[r²SCAN] Li2Cd5O5 (C2/m): Λ_50 at room temperature (phonon BTE, r2SCAN) = 19.6 nm, 4-phonon to total scattering rate ratio for heat-carrying modes (phonon BTE, r2SCAN, 300 K) = 11.0 %
[r2SCAN+rVV10] FeAl2S4 (P-3m1): Λ_50 at room temperature (phonon BTE, r2SCAN) = 34.4 nm, 4-phonon to total scattering rate ratio for heat-carrying modes (phonon BTE, r2SCAN, 300 K) = 7.6 %
[r2SCAN+rVV10] Na2MnS2 (Ibam): Λ_50 at room temperature (phonon BTE, r2SCAN) = 15.2 nm, 4-phonon to total scattering rate ratio for heat-carrying modes (phonon BTE, r2SCAN, 300 K) = 14.1 %
[r²SCAN] Ag4W5O17 (P-1): Λ_50 at room temperature (phonon BTE, r2SCAN) = 7.7 nm, 4-phonon to total scattering rate ratio for heat-carrying modes (phonon BTE, r2SCAN, 300 K) = 14.8 %